| formula | symmetry | system | method | remark | result |
|---|---|---|---|---|---|
| Mo2W2P5As3 | Cm | - | HSE06 | - | density of states within about 0.4 eV of the Fermi level 0.139 states/eV per atom |
| hexagonal ZrP | P63/mmc | Sc substituting for Zr, 25% Sc | WC | - | density of states within about 0.4 eV of the Fermi level 0.359 states/eV per atom |
| NiV8 | I4/mmm | neutral vanadium monovacancy (8-fold site), periodic cell with 27 atoms | r2SCAN | - | density of states within about 0.4 eV of the Fermi level 1.209 states/eV per atom |
| InNi2Mg | P4/mmm | substitutional lithium impurity at the magnesium site, substitution level 1/8 | PBEsol | - | density of states within about 0.4 eV of the Fermi level 0.522 states/eV per atom |
| PtFe4Mo | F-43m | - | rMS-RPBEl | doubtful | density of states within about 0.4 eV of the Fermi level 0.751 states/eV per atom; spin polarisation near the Fermi level -13.68 %; largest spin moment on one atom 2.056 μB |
| Y3CuAl3Si2 | P31m | Cd substituting for Al, 1 in 9 | PBEsol | - | density of states within about 0.4 eV of the Fermi level 0.425 states/eV per atom |
| Fe2YBa3O9 | P-3m1 | - | r2SCAN | - | density of states within about 0.4 eV of the Fermi level 0.154 states/eV per atom; largest spin moment on one atom 2.980 μB |
| φ-In2Ag | I4/mcm | substitutional aluminum impurity at the indium site, 25% Al doping | HSE06 | - | density of states within about 0.4 eV of the Fermi level 0.322 states/eV per atom |
| TaCr2 | Fd-3m | Mn substituting for Cr, 1 in 16 | rSCAN | - | density of states within about 0.4 eV of the Fermi level 1.039 states/eV per atom |
| PdCa3Ba | Pm-3m | substitutional cadmium impurity at the palladium site, substitution level 1/8 | HSE06 | - | density of states within about 0.4 eV of the Fermi level 0.767 states/eV per atom |
| SrAg2Zn | R3m | neutral Ag interstitial, 32-atom cell | HISS | - | density of states within about 0.4 eV of the Fermi level 0.360 states/eV per atom |
| LaCaN4 | C2 | substitutional hafnium impurity at the calcium site, substitution level 1/4 | PBEsol | - | density of states within about 0.4 eV of the Fermi level 0.478 states/eV per atom |
| Ga6Fe6Sc | C2/m | substitutional mercury impurity at the gallium site (site 2 of 3), substitution level 1/12 | HSE06 | - | density of states within about 0.4 eV of the Fermi level 0.365 states/eV per atom; spin polarisation near the Fermi level -17.77 %; net spin moment of the cell 30.74 μB; largest spin moment on one atom 2.971 μB |
| AlCo2Si2 | P-3m1 | - | WC | - | density of states within about 0.4 eV of the Fermi level 0.331 states/eV per atom |
| SnAlGa5 | P4/mmm | - | PBEsol | - | density of states within about 0.4 eV of the Fermi level 0.393 states/eV per atom |
| Y3AuAl3Si2 | P31m | neutral Al vacancy, 54-atom cell | r2SCAN+SOC | - | density of states within about 0.4 eV of the Fermi level 0.406 states/eV per atom |
| CuPt7 | Fm-3m | substitutional cobalt impurity at the copper site, substitution level 1/4 | PBEsol | doubtful | density of states within about 0.4 eV of the Fermi level 1.194 states/eV per atom; net spin moment of the cell 4.18 μB; largest spin moment on one atom 2.205 μB |
| Ru2B3 | P63/mmc | substitutional chromium impurity at the ruthenium site, substitution level 1/16 | HISS+SOC | - | density of states within about 0.4 eV of the Fermi level 0.162 states/eV per atom |
| NiCo2ScC | P4/mmm | neutral antisite cobalt on the nickel sublattice, periodic cell with 30 atoms | r2SCAN+rVV10 | - | density of states within about 0.4 eV of the Fermi level 0.635 states/eV per atom |
| BaAu2Ga2 | I4/mmm | Pd substituting for Au, 1 in 10 | HSE06 | - | density of states within about 0.4 eV of the Fermi level 0.454 states/eV per atom |
| Sn4S3SeTe4 | P3m1 | Bi substituting for Sn (site 1 of 4), 1 in 12 | optB86b-vdW | - | density of states within about 0.4 eV of the Fermi level 0.368 states/eV per atom |
| Ti2Co3Ni4Al5 | P4mm | Ir substituting for Co (site 2 of 3), 16.7% Ir | r2SCAN+SOC | - | density of states within about 0.4 eV of the Fermi level 0.644 states/eV per atom |
| VWTa2S8 | Pmm2 | neutral interstitial fluorine, periodic cell with 24 atoms | rVV10 | - | density of states within about 0.4 eV of the Fermi level 0.489 states/eV per atom; net spin moment of the cell 0.000 μB; largest spin moment on one atom 0.000 μB |
| Co5Cu2Al7 | P4/mmm | - | HSE06 | - | density of states within about 0.4 eV of the Fermi level 0.241 states/eV per atom |